crystal & system & method & remark & XPS chemical shift ΔE_b of the Zn 2p level relative to its mean in the defect-free film [eV] \\
\hline
InGaZnO4 in the amorphous phase & Zn atom (neighbours O at 1.95, 1.95, 1.98 and 2.02 Å; nearest metal In at 2.97 Å; 3.88 Å from the defect) at interstitial H (charge +1; as a hydroxyl; nearest metals Zn at 2.3 Å, Zn at 2.6 Å, Zn at 2.6 Å, Zn at 2.7 Å and Ga at 2.8 Å) & r2SCAN ΔSCF & not checked against measurements; a learned potential made the glass; without the cell's charged background, about 0.2 eV higher per unit of positive charge & 0.21 \\